Simulation summary

[transition-state theory with Eckart tunneling on ωB97M-V//ωB97X-D3(BJ)] gas-phase reaction Hf(N(CH3)2)3Cp + cyclo[NHSiH2NHSiH2] → Hf(cyclo[NSiH2NHSiH2])(N(CH3)2)2Cp + HN(CH3)2, second reactant: a molecular model of a silazane ring of two Si; surface modeled: silicon nitride (remark: not checked against measurements; a structure keeps a stray imaginary mode): base-10 logarithm of the high-pressure-limit probability of reaction per collision at 100 °C = -8.6, base-10 logarithm of the high-pressure-limit probability of reaction per collision at 200 °C = -8.3, base-10 logarithm of the high-pressure-limit probability of reaction per collision at 300 °C = -8.1, base-10 logarithm of the high-pressure-limit probability of reaction per collision at 400 °C = -7.9
[transition-state theory with Eckart tunneling on ωB97M-V//ωB97X-D3(BJ)] formation of WCl₅ and HCl from WCl₆ and a free H atom via gas-phase abstraction (remark: not checked against measurements; a lower saddle may exist; strong spin-orbit coupling is left out): base-10 logarithm of the high-pressure-limit probability of reaction per collision at 100 °C = -2.2, base-10 logarithm of the high-pressure-limit probability of reaction per collision at 200 °C = -1.9, base-10 logarithm of the high-pressure-limit probability of reaction per collision at 300 °C = -1.7, base-10 logarithm of the high-pressure-limit probability of reaction per collision at 400 °C = -1.6
[transition-state theory with Eckart tunneling on ωB97M-V//ωB97X-D3(BJ)] gas-phase oxidative addition Ir(C2H4)(acac) + H2O → IrH(C2H4)(acac)(OH), acac: acetylacetonate (remark: this method missed its lab check on rates; overstated, as the saddle lies below the reactants; may be far slower at low pressure): base-10 logarithm of the high-pressure-limit probability of reaction per collision at 100 °C = -0.1, base-10 logarithm of the high-pressure-limit probability of reaction per collision at 200 °C = -0.6, base-10 logarithm of the high-pressure-limit probability of reaction per collision at 300 °C = -1.2, base-10 logarithm of the high-pressure-limit probability of reaction per collision at 400 °C = -1.7
[transition-state theory on optB88-vdW//r2SCAN+rVV10] clean Mo(110), reaction MoCl5 → MoCl4* + Cl* at a full inhibitor layer of hexanethiol (bound by HexSH → C6H13* + S* + ½ H2; 2.6 per nm²), 1.54 nm² periodic slab, gas held at 10 Pa (remark: not checked against measurements; an upper limit; the inhibitors move aside, over an unknown barrier; with estimated vibrations): log10 of the reaction probability at 400 °C = 0.0
[transition-state theory on r2SCAN+rVV10] amorphous TiO₂ with 4.1 OH per 100 Å² of surface, reaction [C2H5O]* + MoO2Cl2 → Cl* + [C2H5O]MoO2Cl at a full inhibitor layer of ethanol (bound by EtOH + OH* → C2H5O* + H2O; 4.1 per nm²), less one molecule per cell,, 1.46 nm² periodic slab, gas held at 10 Pa (remark: not checked against measurements; no saddle was found; one patch of a glass that a learned potential made; the products lie above the transition state; with estimated vibrations): log10 of the reaction probability at 400 °C = 0.0
[transition-state theory with Eckart tunneling on ωB97M-V//ωB97X-D3(BJ)] formation of W(HCOO)(OH)Cl₂ from WO₂Cl₂ and HCHO via gas-phase addition (remark: not checked against measurements; needs a change of spin, so may be far slower; may be far slower at low pressure; a path in another spin may be far faster; strong spin-orbit coupling is left out): log₁₀ reaction probability per collision (100 °C, singlet surface, high-pressure limit) = -34.6, log₁₀ reaction probability per collision (200 °C, singlet surface, high-pressure limit) = -29.1, log₁₀ reaction probability per collision (300 °C, singlet surface, high-pressure limit) = -25.2, log₁₀ reaction probability per collision (400 °C, singlet surface, high-pressure limit) = -22.4
[transition-state theory with Eckart tunneling on ωB97M-V//ωB97X-D3(BJ)] ZrCl₄ + CH₃ → ZrCl₃ + CH₃Cl (abstraction, gas phase) (remark: not checked against measurements): base-10 logarithm of the high-pressure-limit probability of reaction per collision at 100 °C = -16.8, base-10 logarithm of the high-pressure-limit probability of reaction per collision at 200 °C = -14.0, base-10 logarithm of the high-pressure-limit probability of reaction per collision at 300 °C = -12.1, base-10 logarithm of the high-pressure-limit probability of reaction per collision at 400 °C = -10.8
[transition-state theory on rev-vdW-DF2//r2SCAN+rVV10] clean Ru(0001), reaction MoCl5 → MoCl4* + Cl* at a full inhibitor layer of 3-hexyne (bound by hexyne → C6H9* + ½ H2; 3.2 per nm²), less one molecule per cell,, 1.57 nm² periodic slab, gas held at 10 Pa (remark: not checked against measurements; an unconfirmed saddle; with estimated vibrations): log10 of the reaction probability at 400 °C = 0.0
[transition-state theory with Eckart tunneling on ωB97M-V//ωB97X-D3(BJ)] gas-phase reaction MoOF4 + SiH(OSiH3)3 → MoO(Si(OSiH3)3)F3 + HF, second reactant: a molecular model of a hydride; surface modeled: silica (remark: not checked against measurements; another of the model's groups binds in the highest saddle, which may lie too low): base-10 logarithm of the high-pressure-limit probability of reaction per collision at 100 °C = -28.9, base-10 logarithm of the high-pressure-limit probability of reaction per collision at 200 °C = -24.1, base-10 logarithm of the high-pressure-limit probability of reaction per collision at 300 °C = -20.9, base-10 logarithm of the high-pressure-limit probability of reaction per collision at 400 °C = -18.6
[transition-state theory on r2SCAN+rVV10] amorphous SiO₂ with 4.1 OH per 100 Å² of surface, reaction [C4H10O3P]* + Ru(PhEt)(Et-chd) → [C4H10O3P]Ru(PhEt)* + Et-chd (Ru(PhEt)(Et-chd) = (1-ethyl-1,4-cyclohexadiene)(ethylbenzene)ruthenium) at a full inhibitor layer of butylphosphonic acid (bound by BuPO3H2 + OH* → PC4H10O3* + H2O; 3.4 per nm²), 1.45 nm² periodic slab, gas held at 10 Pa (remark: not checked against measurements; no saddle was found; one patch of a glass that a learned potential made; the products lie above the transition state; the slab has a lower form; with estimated vibrations): log10 of the reaction probability at 250 °C = -27.6
[transition-state theory with Eckart tunneling on ωB97M-V//ωB97X-D3(BJ)] formation of CrO₂Cl and HCl from CrO₂Cl₂ and a free H atom via gas-phase abstraction (remark: not checked against measurements): base-10 logarithm of the high-pressure-limit probability of reaction per collision at 100 °C = -4.3, base-10 logarithm of the high-pressure-limit probability of reaction per collision at 200 °C = -3.8, base-10 logarithm of the high-pressure-limit probability of reaction per collision at 300 °C = -3.4, base-10 logarithm of the high-pressure-limit probability of reaction per collision at 400 °C = -3.2
[transition-state theory on r2SCAN+rVV10] TiN(100) (clean surface), reaction [C6H6N]* + WCl5 → Cl* + [C6H6N]WCl4 at a full inhibitor layer of aniline (bound by aniline → C6H6N* + ½ H2; 4.5 per nm²), 1.78 nm² periodic slab, gas held at 10 Pa (remark: not checked against measurements; an inhibitor lifts off the surface, over an unknown barrier; from a constrained structure, not a true saddle; with estimated vibrations): log10 of the reaction probability at 400 °C = 0.0
[transition-state theory with Eckart tunneling on ωB97M-V//ωB97X-D3(BJ)] gas-phase protolysis Mo(CH2CHCH2)Cp(CO)2 + CH3OH → Mo(CH3O)Cp(CO)2 + CH3CHCH2 (remark: this method missed its lab check on rates; part of the path wasn't followed, so the barrier may be higher): base-10 logarithm of the high-pressure-limit probability of reaction per collision at 100 °C = -18.1, base-10 logarithm of the high-pressure-limit probability of reaction per collision at 200 °C = -15.5, base-10 logarithm of the high-pressure-limit probability of reaction per collision at 300 °C = -13.7, base-10 logarithm of the high-pressure-limit probability of reaction per collision at 400 °C = -12.4
[transition-state theory with Eckart tunneling on ωB97M-V//ωB97X-D3(BJ)] gas-phase NH₃ activation by Co(CH₂CHCH₂)(CO)₂ through oxidative addition to yield CoH(CH₂CHCH₂)(NH₂)(CO)₂ (remark: this method missed its lab check on rates; may be far slower at low pressure): base-10 logarithm of the high-pressure-limit probability of reaction per collision at 100 °C = -24.6, base-10 logarithm of the high-pressure-limit probability of reaction per collision at 200 °C = -20.3, base-10 logarithm of the high-pressure-limit probability of reaction per collision at 300 °C = -17.5, base-10 logarithm of the high-pressure-limit probability of reaction per collision at 400 °C = -15.5
[transition-state theory on r2SCAN+rVV10] hydroxylated m-ZrO₂(-111), bridging OH coverage 4.5 nm⁻², reaction O-H* + MoO2Cl2 → O-MoO2Cl* + HCl at a full inhibitor layer of acetylacetone (enol) (bound by Hacac + OH* → C5H7O2* + H2O; 3.0 per nm²), less one molecule per cell,, 1.33 nm² periodic slab, gas held at 10 Pa (remark: not checked against measurements; from a constrained structure, not a true saddle; the reference layer relaxed to a lower form; with estimated vibrations): log10 of the reaction probability at 400 °C = 0.0
[transition-state theory on rev-vdW-DF2//r2SCAN+rVV10] bare W(110), reaction Mo(CO)6 → Mo(CO)5* + CO* at a full inhibitor layer of benzenethiol (bound by PhSH → C6H5* + S* + ½ H2; 2.0 per nm²), less one molecule per cell,, 1.48 nm² cell, gas at 10 Pa (remark: not checked against measurements; an upper limit; with estimated vibrations): log10 of the reaction probability at 250 °C = 0.0